Calculated properties

| Crystal | System | Theory | Remark | Oxygen-17 quadrupolar coupling C_Q [MHz] |
|---|---|---|---|---|
| amorphous InGaZnO4 | O atom (bonded to 2 In and 1 Ga; 3.59 Å from the defect) at interstitial H (charge -1; as H on metal; nearest metals Ga at 1.8 Å, In at 1.9 Å, Ga at 2.7 Å, Zn at 3.0 Å and In at 3.1 Å) | HSE06 on r2SCAN geometries | such values missed their lab check; a learned potential made the glass; usually not the lowest form at this charge | 6.43 |